Computed values

harmonic transition-state theory on optB88-vdW//rev-vdW-DF2 run on the reaction CH3NC* + O* → CH2NC* + OH* on Mo(111) (remark: the same calculation in rev-vdW-DF2 missed its lab check on barriers) finished: log10 of the forward rate coefficient in s⁻¹ per surface site at 200 °C, for unit coverages of the reactants = -1.0, log10 of the forward rate coefficient in s⁻¹ per surface site at 300 °C, for unit coverages of the reactants = 1.2, log10 of the forward rate coefficient in s⁻¹ per surface site at 400 °C, for unit coverages of the reactants = 2.9, log10 of the backward rate constant in site⁻¹ s⁻¹ at 300 °C and unit coverages = 6.1
harmonic transition-state theory on RPBE//rev-vdW-DF2 run on reaction Ru(C2H5)Cp(CO)2* + O* → Ru(C2H5)(CO)2* + cyclo[CH(O)CHCHCHCH]* on Ru(0001) (remark: only an estimate, as no saddle converged) finished: log10 of the forward rate coefficient in s⁻¹ per surface site at 200 °C, for unit coverages of the reactants = -5.0, log10 of the forward rate coefficient in s⁻¹ per surface site at 300 °C, for unit coverages of the reactants = -1.6, log10 of the forward rate coefficient in s⁻¹ per surface site at 400 °C, for unit coverages of the reactants = 0.8, log10 of the backward rate constant in site⁻¹ s⁻¹ at 300 °C and unit coverages = -2.3
harmonic transition-state theory on rev-vdW-DF2 run on bond cleavage in CH₂CH* yielding C₂H₂* and H* on the Mo/N-terminated (001) facet of β-phase Mo₂N (remark: this method missed its lab check on barriers) finished: log10(k_1/s⁻¹), forward step, T = 200 °C = 9.8, log10(k_1/s⁻¹), forward step, T = 300 °C = 10.4, log10(k_1/s⁻¹), forward step, T = 400 °C = 10.8, log10 of the backward rate constant in site⁻¹ s⁻¹ at 300 °C and unit coverages = 8.8
harmonic transition-state theory on rev-vdW-DF2 run on HCN(a) → CH(a) + N(a) on the Al-terminated (001) face of θ-CuAl₂ (remark: this method missed its lab check on barriers; the surface itself rearranges) finished: log10(k_1/s⁻¹), forward step, T = 200 °C = 3.1, log10(k_1/s⁻¹), forward step, T = 300 °C = 4.9, log10(k_1/s⁻¹), forward step, T = 400 °C = 6.2
harmonic transition-state theory on r²SCAN+rVV10//rev-vdW-DF2 run on transfer of CH₃CH(CH₃)O from adsorbed Al(CH₃CH(CH₃)O)Cl to the Al-terminated γ-TiAl(110) surface to leave adsorbed AlCl (remark: the same calculation in rev-vdW-DF2 missed its lab check on barriers; the slab's lower magnetic state isn't used) finished: log10(k_1/s⁻¹), forward step, T = 200 °C = 4.7, log10(k_1/s⁻¹), forward step, T = 300 °C = 6.0, log10(k_1/s⁻¹), forward step, T = 400 °C = 7.0, log10 of the backward rate constant in site⁻¹ s⁻¹ at 300 °C and unit coverages = 9.1
harmonic transition-state theory on r²SCAN+rVV10//rev-vdW-DF2 run on C₂H₅* → C₂H₄* + H* on the Si-terminated tetragonal MoSi₂(112) surface (remark: the same calculation in rev-vdW-DF2 missed its lab check on barriers) finished: log10(k_1/s⁻¹), forward step, T = 200 °C = -6.6, log10(k_1/s⁻¹), forward step, T = 300 °C = -3.2, log10(k_1/s⁻¹), forward step, T = 400 °C = -0.8, log10 of the backward rate constant in site⁻¹ s⁻¹ at 300 °C and unit coverages = -1.1
harmonic transition-state theory on rev-vdW-DF2 run on the reaction AlH(CH3)2F* → AlH(CH3)F* + CH3* on Al-terminated Al3Ta(110) (remark: this method missed its lab check on barriers) finished: log10(k_1/s⁻¹), forward step, T = 200 °C = 2.7, log10(k_1/s⁻¹), forward step, T = 300 °C = 4.2, log10(k_1/s⁻¹), forward step, T = 400 °C = 5.3, log10 of the backward rate constant in site⁻¹ s⁻¹ at 300 °C and unit coverages = 3.2
harmonic transition-state theory on optB88-vdW//rev-vdW-DF2 run on CH₂C(CH)OH(a) → CH₂C(CH)O(a) + H(a) on the Cu(111) facet (remark: the same calculation in rev-vdW-DF2 missed its lab check on barriers) finished: log10(k_1/s⁻¹), forward step, T = 200 °C = 0.8, log10(k_1/s⁻¹), forward step, T = 300 °C = 2.9, log10(k_1/s⁻¹), forward step, T = 400 °C = 4.4, log10 of the backward rate constant in site⁻¹ s⁻¹ at 300 °C and unit coverages = 5.9